Computed values

crystal  symmetry  experimental value  functional  remark  bulk modulus B [GPa]
TaZn$_3$  P$\bar{6}$m2  -  PBEsol  -  121
barium metasilicate (BaSiO$_3$)  R$\bar{3}$m  -  PBEsol  -  147
MnFe$_2$Ni$_8$  C2/m  -  PET-OMat-S (machine-learned potential)  -  174
MnFePdNi5  P4/mmm  -  PET-OMat-S (machine-learned potential)  -  134
Ag$_2$ZnSiS$_2$Te$_2$  C2  -  PET-MAD-S 1.6 (machine-learned potential)  -  52
MgCuAlTe$_3$  Cm  -  PBEsol  -  49
Mg2CoAl  P63/mmc  -  r2SCAN  -  77
CoPb$_8$  P$\bar{6}$2m  -  PET-OMat-S (machine-learned potential)  -  38
ScZr2In3  Cmmm  -  MACE-MPA-0 (machine-learned potential)  -  86
Hf$_3$CoO  Cmcm  -  PET-OMat-S (machine-learned potential)  -  141
Sc$_3$Co$_4$Hg  R$\bar{3}$m  -  SevenNet-0 (machine-learned potential)  -  123
TaCu$_4$Al$_5$  P4/mmm  -  PET-OMat-S (machine-learned potential)  doubtful: it relaxed to a cell whose proportions differ from the given one's by over 8%  124
Rh2CoAl3  P4/mmm  -  MACE-MPA-0 (machine-learned potential)  -  201
AsNO  I2$_1$2$_1$2$_1$  -  SevenNet-l3i5 (machine-learned potential)  -  40
LuCdSn$_2$  P4/nmm  -  PET-OMAD-S (machine-learned potential)  -  66
CoNiB  Aem2  -  PET-OMat-S (machine-learned potential)  -  259
BaYSb  I4/mmm  -  PET-MAD-S 1.6 (machine-learned potential)  -  38
Hf$_2$PdSb$_3$  P$\bar{4}$m2  -  r2SCAN  -  111
NaRhS2  P-3m1  -  PET-OMat-S (machine-learned potential)  -  68
Sc$_2$Ir$_3$Sn$_2$  R3m  -  MACE-MPA-0 (machine-learned potential)  -  144
MnFe$_3$Co$_2$Ni$_2$  Amm2  -  MEAM (force field)  -  190
HfIr$_5$Al$_4$  P4/mmm  -  PET-OMat-S (machine-learned potential)  -  224
NbMo$_5$W$_3$  Imm2  -  PET-OMat-S (machine-learned potential)  -  255
HfSe  P6$_3$/mmc  -  PBEsol  -  141
Ag$_2$CuAl$_4$  R3m  -  MACE-MPA-0 (machine-learned potential)  -  87
Cr$_6$RuPd  Pm$\bar{3}$  -  MACE-MPA-0 (machine-learned potential)  -  163
K3SF  Pm-3m  -  r2SCAN  -  28
VRuCoPt  Pmmm  -  r2SCAN  -  287
ruthenium diselenide (RuSe$_2$)  Pa$\bar{3}$  -  rev-vdW-DF2  -  146
silver (Ag)  Fm$\bar{3}$m  bulk modulus = 105 GPa  PET-MAD-S 1.6 (machine-learned potential)  -  84
FeSc$_2$Si$_2$  Immm  -  PBEsol  -  136
La2CoIn8  P4/mmm  -  r2SCAN  -  63